DFT results

crystal  symmetry  theory  remark  result  measured
CuIn3Sb2Te2  P-4m2  Boltzmann equation in r2SCAN+rVV10  -  share of the lattice thermal conductivity that is tunnelling between modes at 300 K by the Boltzmann equation in r2SCAN 1.07 %; ratio of the best direction's lattice thermal conductivity to the worst's at 300 K by the Boltzmann equation in r2SCAN 1.29; lattice thermal conductivity in r2SCAN with dispersion forces at 300 K in the worst direction 5.83 W/(m K); mean width of the phonons, as a share of their frequency, at 300 K by the Boltzmann equation in r2SCAN 1.36 %; mean lattice thermal conductivity at 300 K by the Boltzmann equation in r2SCAN 6.97 W/(m K)  -
Na3GeTaSi3O12  Cc  Boltzmann equation in r2SCAN  -  share of the lattice thermal conductivity that is tunnelling between modes at 300 K by the Boltzmann equation in r2SCAN 57.00 %; ratio of the best direction's lattice thermal conductivity to the worst's at 300 K by the Boltzmann equation in r2SCAN 1.25; lattice thermal conductivity in its worst direction at 300 K by the Boltzmann equation in r2SCAN 1.13 W/(m K); mean width of the phonons, as a share of their frequency, at 300 K by the Boltzmann equation in r2SCAN 4.90 %; mean lattice thermal conductivity in r2SCAN at 300 K 1.26 W/(m K)  -
Al2(CN2)3  R-3c  Boltzmann equation in r2SCAN  -  share of the lattice thermal conductivity that is tunnelling between modes at 300 K by the Boltzmann equation in r2SCAN 4.76 %; ratio of the best direction's lattice thermal conductivity to the worst's at 300 K by the Boltzmann equation in r2SCAN 1.50; lattice thermal conductivity in r2SCAN at 300 K in the worst direction 12.6 W/(m K); mean width of the phonons, as a share of their frequency, at 300 K by the Boltzmann equation in r2SCAN 1.11 %; mean lattice thermal conductivity at 300 K by the Boltzmann equation in r2SCAN 14.68 W/(m K)  -
AgCuInGaTe4  I-4  Boltzmann equation in r2SCAN  -  share of the lattice thermal conductivity that is tunnelling between modes at 300 K by the Boltzmann equation in r2SCAN 2.34 %; ratio of the best direction's lattice thermal conductivity to the worst's at 300 K by the Boltzmann equation in r2SCAN 1.07; lattice thermal conductivity in its worst direction at 300 K by the Boltzmann equation in r2SCAN 3.44 W/(m K); mean width of the phonons, as a share of their frequency, at 300 K by the Boltzmann equation in r2SCAN 2.07 %; mean lattice thermal conductivity at 300 K by the Boltzmann equation in r2SCAN 3.59 W/(m K); mean lattice thermal conductivity in r2SCAN at 300 K in grains of 50 nm 1.3 W/(m K)  -
beta-WSi2  -  Boltzmann equation in r2SCAN  -  share of the lattice thermal conductivity that is tunnelling between modes at 300 K by the Boltzmann equation in r2SCAN 2.00 %; ratio of the lattice thermal conductivity in r2SCAN at 300 K in the best direction to that in the worst 1.42; lattice thermal conductivity in r2SCAN at 300 K in the worst direction 12.61 W/(m K); mean width of the phonons, as a share of their frequency, in r2SCAN at 300 K 0.7 %; mean lattice thermal conductivity at 300 K by the Boltzmann equation in r2SCAN 14.37 W/(m K)  WSi2 (I4/mmm): thermal conductivity = 46 W/(m K) (298 K)
MnPdO4  P2_1/c  Boltzmann equation in r2SCAN  -  share of the lattice thermal conductivity that is tunnelling between modes at 300 K by the Boltzmann equation in r2SCAN 0.84 %; mean width of the phonons, as a share of their frequency, at 300 K by the Boltzmann equation in r2SCAN 0.67 %  -
PdGeS  Pca21  Boltzmann equation in r2SCAN  -  share of the lattice thermal conductivity that is tunnelling between modes at 300 K by the Boltzmann equation in r2SCAN 0.41 %; ratio of the best direction's lattice thermal conductivity to the worst's at 300 K by the Boltzmann equation in r2SCAN 1.32; lattice thermal conductivity in its worst direction at 300 K by the Boltzmann equation in r2SCAN 14.74 W/(m K); mean width of the phonons, as a share of their frequency, at 300 K by the Boltzmann equation in r2SCAN 0.43 %; mean lattice thermal conductivity in r2SCAN at 300 K 17.37 W/(m K)  -
OsSbTe  P21/c  Boltzmann equation in r2SCAN+rVV10  -  share of the lattice thermal conductivity that is tunnelling between modes at 300 K by the Boltzmann equation in r2SCAN 0.35 %; ratio of the best direction's lattice thermal conductivity to the worst's at 300 K by the Boltzmann equation in r2SCAN 1.15; lattice thermal conductivity in its worst direction at 300 K by the Boltzmann equation in r2SCAN 20.67 W/(m K); mean width of the phonons, as a share of their frequency, at 300 K by the Boltzmann equation in r2SCAN 0.17 %; mean lattice thermal conductivity at 300 K by the Boltzmann equation in r2SCAN 22.20 W/(m K)  -
Be2SnSiSb4  I-4  Boltzmann equation in r2SCAN  -  share of the lattice thermal conductivity that is tunnelling between modes at 300 K by the Boltzmann equation in r2SCAN 0.13 %; ratio of the best direction's lattice thermal conductivity to the worst's at 300 K by the Boltzmann equation in r2SCAN 1.18; lattice thermal conductivity in its worst direction at 300 K by the Boltzmann equation in r2SCAN 22.98 W/(m K); mean width of the phonons, as a share of their frequency, in r2SCAN at 300 K 0.4 %; mean lattice thermal conductivity in r2SCAN at 300 K 25.75 W/(m K)  -
AcOBr  P4/nmm  Boltzmann equation in r2SCAN  -  share of the lattice thermal conductivity that is tunnelling between modes at 300 K by the Boltzmann equation in r2SCAN 2.05 %; ratio of the lattice thermal conductivity in r2SCAN with dispersion forces at 300 K in the best direction to that in the worst 4.32; lattice thermal conductivity in r2SCAN with dispersion forces at 300 K in the worst direction 1.54 W/(m K); mean width of the phonons, as a share of their frequency, in r2SCAN with dispersion forces at 300 K 1.22 %; mean lattice thermal conductivity in r2SCAN (with dispersion forces for layers and chains) at 300 K 4.96 W/(m K)  -
Th2N2Te  I4/mmm  Boltzmann equation in r2SCAN  -  share of the lattice thermal conductivity that is tunnelling between modes at 300 K by the Boltzmann equation in r2SCAN 1.01 %; ratio of the best direction's lattice thermal conductivity to the worst's at 300 K by the Boltzmann equation in r2SCAN 5.05; lattice thermal conductivity in its worst direction at 300 K by the Boltzmann equation in r2SCAN 2.87 W/(m K); mean width of the phonons, as a share of their frequency, at 300 K by the Boltzmann equation in r2SCAN 0.94 %; mean lattice thermal conductivity in r2SCAN at 300 K 10.61 W/(m K)  -
BaIn2Sb4  Pnma  Boltzmann equation in r2SCAN  -  share of the lattice thermal conductivity that is tunnelling between modes at 300 K by the Boltzmann equation in r2SCAN 13.70 %; ratio of the best direction's lattice thermal conductivity to the worst's at 300 K by the Boltzmann equation in r2SCAN 2.98; lattice thermal conductivity in its worst direction at 300 K by the Boltzmann equation in r2SCAN 0.44 W/(m K); mean width of the phonons, as a share of their frequency, at 300 K by the Boltzmann equation in r2SCAN 2.05 %; mean lattice thermal conductivity at 300 K by the Boltzmann equation in r2SCAN 0.82 W/(m K)  thermal conductivity = 1.7 W/(m K) (polycrystal, 298 K, ingot sample, total, approximate)
α-AlAsO4  -  Boltzmann equation in r2SCAN  -  share of the lattice thermal conductivity that is tunnelling between modes at 300 K by the Boltzmann equation in r2SCAN 10.04 %; ratio of the lattice thermal conductivity in r2SCAN at 300 K in the best direction to that in the worst 2.09; lattice thermal conductivity in r2SCAN at 300 K in the worst direction 3.23 W/(m K); mean width of the phonons, as a share of their frequency, in r2SCAN at 300 K 2.0 %; mean lattice thermal conductivity at 300 K by the Boltzmann equation in r2SCAN 4.40 W/(m K)  -
monoclinic InTaO4  -  Boltzmann equation in r2SCAN  -  share of the lattice thermal conductivity that is tunnelling between modes at 300 K by the Boltzmann equation in r2SCAN 2.60 %; ratio of the lattice thermal conductivity in r2SCAN at 300 K in the best direction to that in the worst 1.68; lattice thermal conductivity in r2SCAN at 300 K in the worst direction 9.54 W/(m K); mean width of the phonons, as a share of their frequency, in r2SCAN at 300 K 1.4 %; mean lattice thermal conductivity at 300 K by the Boltzmann equation in r2SCAN 12.76 W/(m K)  -
V5S8  C2/m  Boltzmann equation in r2SCAN  -  share of the lattice thermal conductivity that is tunnelling between modes at 300 K by the Boltzmann equation in r2SCAN 3.07 %; mean width of the phonons, as a share of their frequency, at 300 K by the Boltzmann equation in r2SCAN 1.16 %  -
K2Al2Sb2O7  P-3m1  Boltzmann equation in r2SCAN  -  share of the lattice thermal conductivity that is tunnelling between modes at 300 K by the Boltzmann equation in r2SCAN 17.79 %; ratio of the best direction's lattice thermal conductivity to the worst's at 300 K by the Boltzmann equation in r2SCAN 2.28; lattice thermal conductivity in its worst direction at 300 K by the Boltzmann equation in r2SCAN 1.10 W/(m K); mean width of the phonons, as a share of their frequency, at 300 K by the Boltzmann equation in r2SCAN 5.29 %; mean lattice thermal conductivity in r2SCAN at 300 K 2.03 W/(m K)  -
CaPb2O3  Pnma  Boltzmann equation in r2SCAN+rVV10  -  share of the lattice thermal conductivity that is tunnelling between modes at 300 K by the Boltzmann equation in r2SCAN 4.09 %; ratio of the best direction's lattice thermal conductivity to the worst's at 300 K by the Boltzmann equation in r2SCAN 4.63; lattice thermal conductivity in its worst direction at 300 K by the Boltzmann equation in r2SCAN 1.41 W/(m K); mean width of the phonons, as a share of their frequency, at 300 K by the Boltzmann equation in r2SCAN 2.62 %; mean lattice thermal conductivity in r2SCAN with dispersion forces at 300 K 3.89 W/(m K)  -
MgAl10O16  R3m  Boltzmann equation in r2SCAN  -  share of the lattice thermal conductivity that is tunnelling between modes at 300 K by the Boltzmann equation in r2SCAN 6.02 %; ratio of the best direction's lattice thermal conductivity to the worst's at 300 K by the Boltzmann equation in r2SCAN 1.04; lattice thermal conductivity in its worst direction at 300 K by the Boltzmann equation in r2SCAN 25.17 W/(m K); mean width of the phonons, as a share of their frequency, at 300 K by the Boltzmann equation in r2SCAN 0.81 %; mean lattice thermal conductivity at 300 K by the Boltzmann equation in r2SCAN 25.77 W/(m K); mean lattice thermal conductivity in r2SCAN at 300 K in grains of 20 nm 6.34 W/(m K)  -
BiZnO3  R3  Boltzmann equation in r2SCAN  -  share of the lattice thermal conductivity that is tunnelling between modes at 300 K by the Boltzmann equation in r2SCAN 28.00 %; ratio of the best direction's lattice thermal conductivity to the worst's at 300 K by the Boltzmann equation in r2SCAN 1.08; lattice thermal conductivity in its worst direction at 300 K by the Boltzmann equation in r2SCAN 1.90 W/(m K); mean width of the phonons, as a share of their frequency, at 300 K by the Boltzmann equation in r2SCAN 6.90 %; mean lattice thermal conductivity in r2SCAN at 300 K 1.99 W/(m K)  -
ordered Hg0.2Cd0.8Te  R3m  Boltzmann equation in r2SCAN  -  share of the lattice thermal conductivity that is tunnelling between modes at 300 K by the Boltzmann equation in r2SCAN 6.61 %; ratio of the best direction's lattice thermal conductivity to the worst's at 300 K by the Boltzmann equation in r2SCAN 1.40; lattice thermal conductivity in its worst direction at 300 K by the Boltzmann equation in r2SCAN 1.18 W/(m K); mean width of the phonons, as a share of their frequency, at 300 K by the Boltzmann equation in r2SCAN 4.31 %; mean lattice thermal conductivity in r2SCAN at 300 K 1.5 W/(m K)  -
Sr3Ga3N5  C2/c  Boltzmann equation in r2SCAN  -  share of the lattice thermal conductivity that is tunnelling between modes at 300 K by the Boltzmann equation in r2SCAN 20.01 %; mean width of the phonons, as a share of their frequency, in r2SCAN at 300 K 2.1 %  -
K2SnTe3  Cmce  Boltzmann equation in r2SCAN+rVV10  -  share of the lattice thermal conductivity that is tunnelling between modes at 300 K by the Boltzmann equation in r2SCAN 15.00 %; ratio of the best direction's lattice thermal conductivity to the worst's at 300 K by the Boltzmann equation in r2SCAN 1.33; lattice thermal conductivity in its worst direction at 300 K by the Boltzmann equation in r2SCAN 0.53 W/(m K); mean width of the phonons, as a share of their frequency, at 300 K by the Boltzmann equation in r2SCAN 3.10 %; mean lattice thermal conductivity in r2SCAN with dispersion forces at 300 K 0.64 W/(m K)  -
Lu2ZnS4  Pnma  Boltzmann equation in r2SCAN  -  share of the lattice thermal conductivity that is tunnelling between modes at 300 K by the Boltzmann equation in r2SCAN 3.55 %; ratio of the best direction's lattice thermal conductivity to the worst's at 300 K by the Boltzmann equation in r2SCAN 1.37; lattice thermal conductivity in its worst direction at 300 K by the Boltzmann equation in r2SCAN 3.82 W/(m K); mean width of the phonons, as a share of their frequency, at 300 K by the Boltzmann equation in r2SCAN 1.96 %; mean lattice thermal conductivity in r2SCAN at 300 K 4.71 W/(m K)  -
AgZn2AlTe4  I-42m  Boltzmann equation in r2SCAN+rVV10  -  share of the lattice thermal conductivity that is tunnelling between modes at 300 K by the Boltzmann equation in r2SCAN 2.00 %; ratio of the best direction's lattice thermal conductivity to the worst's at 300 K by the Boltzmann equation in r2SCAN 1.15; lattice thermal conductivity in its worst direction at 300 K by the Boltzmann equation in r2SCAN 4.08 W/(m K); mean width of the phonons, as a share of their frequency, at 300 K by the Boltzmann equation in r2SCAN 1.40 %; mean lattice thermal conductivity in r2SCAN with dispersion forces at 300 K 4.5 W/(m K)  -
chalcopyrite-type LiPN2  -  Boltzmann equation in r2SCAN  -  share of the lattice thermal conductivity that is tunnelling between modes at 300 K by the Boltzmann equation in r2SCAN 0.94 %; ratio of the best direction's lattice thermal conductivity to the worst's at 300 K by the Boltzmann equation in r2SCAN 1.11; lattice thermal conductivity in its worst direction at 300 K by the Boltzmann equation in r2SCAN 42.33 W/(m K); mean width of the phonons, as a share of their frequency, at 300 K by the Boltzmann equation in r2SCAN 0.51 %; mean lattice thermal conductivity in r2SCAN at 300 K 43.8 W/(m K)  -
Y2FeSbO7  Imma  Boltzmann equation in r2SCAN  -  share of the lattice thermal conductivity that is tunnelling between modes at 300 K by the Boltzmann equation in r2SCAN 30.08 %; mean width of the phonons, as a share of their frequency, at 300 K by the Boltzmann equation in r2SCAN 6.78 %  -
lithium niobite (LiNbO2)  -  Boltzmann equation in r2SCAN  -  share of the lattice thermal conductivity that is tunnelling between modes at 300 K by the Boltzmann equation in r2SCAN 1.00 %; ratio of the best direction's lattice thermal conductivity to the worst's at 300 K by the Boltzmann equation in r2SCAN 5.21; lattice thermal conductivity in its worst direction at 300 K by the Boltzmann equation in r2SCAN 5.34 W/(m K); mean width of the phonons, as a share of their frequency, at 300 K by the Boltzmann equation in r2SCAN 1.50 %; mean lattice thermal conductivity in r2SCAN at 300 K 20.33 W/(m K)  -
AgBi4Te7  P-3m1  Boltzmann equation in r2SCAN+rVV10  relaxed again to a volume 8% larger than its try's  share of the lattice thermal conductivity that is tunnelling between modes at 300 K by the Boltzmann equation in r2SCAN 15.72 %; mean width of the phonons, as a share of their frequency, at 300 K by the Boltzmann equation in r2SCAN 3.50 %  -
Ba3(CO3)Cl4  Pnma  Boltzmann equation in r2SCAN  -  share of the lattice thermal conductivity that is tunnelling between modes at 300 K by the Boltzmann equation in r2SCAN 38.01 %; ratio of the best direction's lattice thermal conductivity to the worst's at 300 K by the Boltzmann equation in r2SCAN 1.63; lattice thermal conductivity in its worst direction at 300 K by the Boltzmann equation in r2SCAN 0.49 W/(m K); mean width of the phonons, as a share of their frequency, at 300 K by the Boltzmann equation in r2SCAN 4.96 %; mean lattice thermal conductivity at 300 K by the Boltzmann equation in r2SCAN 0.66 W/(m K)  -
KBaPO4  Pnma  Boltzmann equation in r2SCAN  -  share of the lattice thermal conductivity that is tunnelling between modes at 300 K by the Boltzmann equation in r2SCAN 25.00 %; ratio of the best direction's lattice thermal conductivity to the worst's at 300 K by the Boltzmann equation in r2SCAN 1.15; lattice thermal conductivity in its worst direction at 300 K by the Boltzmann equation in r2SCAN 1.08 W/(m K); mean width of the phonons, as a share of their frequency, at 300 K by the Boltzmann equation in r2SCAN 3.90 %; mean lattice thermal conductivity in r2SCAN at 300 K 1.18 W/(m K)  -
BeCdGe2As4  I-42m  Boltzmann equation in r2SCAN+rVV10  -  share of the lattice thermal conductivity that is tunnelling between modes at 300 K by the Boltzmann equation in r2SCAN 0.45 %; mean width of the phonons, as a share of their frequency, in r2SCAN with dispersion forces at 300 K 0.5 %  -
Sb2Te2S  R-3m  Boltzmann equation in r2SCAN+D4  -  share of the lattice thermal conductivity that is tunnelling between modes at 300 K by the Boltzmann equation in r2SCAN 16.00 %; mean lattice thermal conductivity at 300 K by the Boltzmann equation in r2SCAN 1.42 W/(m K); mean width of the phonons, as a share of their frequency, at 300 K by the Boltzmann equation in r2SCAN 6.60 %; lattice thermal conductivity in its worst direction at 300 K by the Boltzmann equation in r2SCAN 0.53 W/(m K); ratio of the best direction's lattice thermal conductivity to the worst's at 300 K by the Boltzmann equation in r2SCAN 3.55  -